Simulation summary

Re_i in amorphous Pd80Si20, relaxed from the largest voids, mean over sites by PBEsol on r2SCAN geometries (remark: the same calculation in r2SCAN missed its lab check; a learned potential made the glass; single hops understate the barrier to diffusion) -> barrier of the easiest single hop 0.97 eV
Pt_i in amorphous Ti38B25N37, relaxed from the largest voids, mean over sites by r²SCAN (remark: this method missed its lab check; a learned potential made the glass; other atoms move most in some hops; some hops don't start from their lowest state; single hops understate the barrier to diffusion) -> barrier of the easiest single hop 1.25 eV, solution energy at the easiest hop's saddle (against bulk Pt) 1.75 eV